According to r²SCAN, an O atom (bonded to 2 Ga and 1 Zn; to 2 Ga and 2 Zn without the defect; 3.36 Å from the defect) at interstitial H (charge +1; as a hydroxyl; nearest metals Ga at 2.4 Å, Ga at 2.7 Å, Zn at 2.7 Å, Ga at 2.8 Å and Ga at 3.2 Å) in amorphous InGaZnO$_4$ (remark: such values missed their lab check; a learned potential made the glass; includes a lasting rearrangement of the glass) has a quadrupole coupling C_Q of ¹⁷O of -2.57 MHz and a field-gradient asymmetry η of 0.53.

According to r²SCAN, an O atom (bonded to 4 In; 2.76 Å from the defect) at an O vacancy holding two H (charge 0; as two H on metals; the missing O was bonded to 4 In; nearest metals In at 2.1 Å, In at 2.2 Å, In at 2.3 Å, In at 2.3 Å and In at 3.4 Å) in amorphous In-Ga-Zn oxide (In:Ga:Zn = 10:1:1) (remark: such values missed their lab check; a learned potential made the glass) has a quadrupole coupling C_Q of ¹⁷O of 1.86 MHz and a field-gradient asymmetry η of 0.39.

According to HSE06 on r2SCAN geometries, an O atom (bonded to 3 In; 3.69 Å from the defect) at interstitial H (charge -1; as a hydroxyl; nearest metals Zn at 2.5 Å, In at 2.6 Å, Ga at 2.6 Å, Zn at 2.6 Å and Zn at 2.7 Å) in a-In–Ga–Zn–O with cation ratio In:Ga:Zn = 2:1:2 (remark: such values missed their lab check; a learned potential made the glass; it may ionize in a larger cell; metals trap two of the electrons, and in HSE06 such forms are almost never as stable as charge +1) has a quadrupole coupling C_Q of ¹⁷O of 6.55 MHz.

According to HSE06 on r2SCAN geometries, an O atom (bonded to 2 In and 1 Ga at 1.80 to 2.22 Å) in amorphous In-Ga oxide (In:Ga = 1:1) (defect-free, quenched sample 4) (remark: such values missed their lab check; a learned potential made the glass) has a quadrupole coupling C_Q of ¹⁷O of 4.96 MHz.

At the LAK on r2SCAN geometries level, an O atom (bonded to 1 In, 1 Ga and 2 Zn; to 1 In, 1 Ga and 1 Zn without the defect; 3.92 Å from the defect) at an O vacancy (charge 0; the missing O was bonded to 4 In; nearest metals In at 1.7 Å, In at 1.9 Å, In at 2.1 Å, In at 2.6 Å and Zn at 3.2 Å) in a-In–Ga–Zn–O with cation ratio In:Ga:Zn = 5:1:3 (remark: such values missed their lab check; a learned potential made the glass; it may ionize in a larger cell; the sign means little, as η is near 1) shows a quadrupole coupling C_Q of ¹⁷O of -3.22 MHz.

According to r²SCAN, an O atom (bonded to 1 In and 3 Ga; 2.67 Å from the defect) at an O vacancy holding one H (charge -1; as H on metal; the missing O was bonded to 1 In and 2 Ga; nearest metals Ga at 1.9 Å, In at 2.0 Å, Ga at 2.4 Å, Ga at 3.4 Å and Ga at 3.6 Å) in amorphous In-Ga oxide (In:Ga = 1:5) (remark: such values missed their lab check; a learned potential made the glass; metals trap two of the electrons, and in HSE06 such forms are almost never as stable as charge +1; the sign means little, as η is near 1) has a quadrupole coupling C_Q of ¹⁷O of 2.95 MHz and a field-gradient asymmetry η of 0.94.

According to r²SCAN, an O atom (bonded to 3 In and 1 Zn; to 2 In and 1 Zn without the defect; 2.94 Å from the defect) at an O vacancy holding one H (charge +1; as H on metal; the missing O was bonded to 3 In and 1 Zn; nearest metals In at 1.9 Å, Zn at 2.0 Å, In at 2.5 Å, In at 3.1 Å and Zn at 3.5 Å) in amorphous In-Ga-Zn oxide (In:Ga:Zn = 4:2:3) (remark: such values missed their lab check; a learned potential made the glass) has a quadrupole coupling C_Q of ¹⁷O of -2.29 MHz and a field-gradient asymmetry η of 0.80.

At the HSE06 on r2SCAN geometries level, an O atom (bonded to 3 In and 1 Zn; 2.93 Å from the defect) at interstitial H (charge -1; as H on metal; nearest metals Zn at 1.7 Å, Zn at 1.9 Å, In at 2.2 Å, Zn at 2.7 Å and Ga at 3.5 Å) in a-In–Ga–Zn–O with cation ratio In:Ga:Zn = 1:1:2 (remark: such values missed their lab check; a learned potential made the glass; usually not the lowest form at this charge) shows a quadrupole coupling C_Q of ¹⁷O of 3.83 MHz.

According to HSE06 on r2SCAN geometries, an O atom (bonded to 3 Zn; 3.96 Å from the defect) at interstitial H (charge -1; as H on metal; nearest metals Ga at 1.6 Å, Zn at 2.0 Å, Zn at 2.8 Å, Zn at 2.9 Å and Zn at 3.1 Å) in amorphous ternary oxide containing gallium and zinc in a mole ratio of 1 to 5 (remark: such values missed their lab check; a learned potential made the glass; usually not the lowest form at this charge; includes a lasting rearrangement of the glass) has a quadrupole coupling C_Q of ¹⁷O of 4.67 MHz.

At the HSE06 on r2SCAN geometries level, an O atom (neighbours Ga at 1.91 Å (which has 4 O), Ga at 1.96 Å (5 O), Zn at 1.96 Å (5 O), Zn at 2.23 Å (3 O); 3.18 Å from the defect) at interstitial H (charge -1; as H on metal; nearest metals Zn at 1.6 Å, In at 2.0 Å, In at 3.3 Å, Ga at 3.4 Å and In at 3.6 Å) in a-In–Ga–Zn–O with cation ratio In:Ga:Zn = 2:2:1 (remark: such values missed their lab check; a learned potential made the glass; usually not the lowest form at this charge; includes a lasting rearrangement of the glass) shows a quadrupole coupling C_Q of ¹⁷O of 1.78 MHz and a field-gradient asymmetry η of 0.65.

According to LAK on r2SCAN geometries, an O atom (bonded to 4 In at 2.12 to 2.19 Å) in amorphous In$_2$O$_3$ (pristine, quenched model 3) (remark: such values missed their lab check; a learned potential made the glass) has a quadrupole coupling C_Q of ¹⁷O of 1.50 MHz.

According to HSE06 on r2SCAN geometries, an O atom (bonded to 4 In at 2.15 to 2.19 Å) in a-In–Ga–Zn–O with cation ratio In:Ga:Zn = 4:1:1 (pristine, quenched model 4) (remark: such values missed their lab check; a learned potential made the glass) has a quadrupole coupling C_Q of ¹⁷O of 1.35 MHz.

At the HSE06 on r2SCAN geometries level, an O atom (bonded to 4 In; 3.64 Å from the defect) at an O vacancy (charge 0; the missing O was bonded to 1 In and 2 Ga; nearest metals Ga at 1.6 Å, Ga at 1.6 Å, In at 2.1 Å, Zn at 3.2 Å and In at 3.2 Å) in a-In–Ga–Zn–O with cation ratio In:Ga:Zn = 2:1:1 (remark: such values missed their lab check; a learned potential made the glass) shows a quadrupole coupling C_Q of ¹⁷O of -2.63 MHz.

At the HSE06 on r2SCAN geometries level, an O atom (neighbours Zn at 1.93 Å (which has 4 O), Zn at 1.97 Å (4 O), Zn at 1.98 Å (3 O), Zn at 2.01 Å (3 O); 1.94 Å from the defect) at an O vacancy holding one H (charge -1; as H on metal; the missing O was bonded to 1 Ga and 3 Zn; nearest metals Zn at 1.4 Å, Zn at 1.4 Å, Zn at 1.6 Å, Zn at 3.4 Å and Zn at 3.4 Å) in a-In–Ga–Zn–O with cation ratio In:Ga:Zn = 1:3:6 (remark: such values missed their lab check; a learned potential made the glass; metals trap two of the electrons, and in HSE06 such forms are almost never as stable as charge +1; the sign means little, as η is near 1) shows a quadrupole coupling C_Q of ¹⁷O of -2.27 MHz and a field-gradient asymmetry η of 0.85.

At the HSE06 on r2SCAN geometries level, an O atom (bonded to 1 Ga and 2 Zn; to 1 In, 1 Ga and 1 Zn without the defect; 3.59 Å from the defect) at interstitial H (charge -1; as a hydroxyl; nearest metals In at 2.6 Å, Zn at 2.6 Å, In at 2.7 Å, Zn at 2.7 Å and In at 2.8 Å) in a-In–Ga–Zn–O with cation ratio In:Ga:Zn = 5:1:6 (remark: such values missed their lab check; a learned potential made the glass; the structure isn't a minimum in HSE06; it may ionize in a larger cell; metals trap two of the electrons, and in HSE06 such forms are almost never as stable as charge +1) shows a quadrupole coupling C_Q of ¹⁷O of 3.99 MHz.

According to r²SCAN, an O atom (bonded to 3 In and 1 Zn; 2.72 Å from the defect) at interstitial H (charge -1; as a hydroxyl; nearest metals Zn at 2.4 Å, Zn at 2.4 Å, Zn at 2.5 Å, In at 2.8 Å and In at 2.9 Å) in a-In–Ga–Zn–O with cation ratio In:Ga:Zn = 3:1:2 (remark: such values missed their lab check; a learned potential made the glass; metals trap two of the electrons, and in HSE06 such forms are almost never as stable as charge +1) has a quadrupole coupling C_Q of ¹⁷O of 2.00 MHz and a field-gradient asymmetry η of 0.49.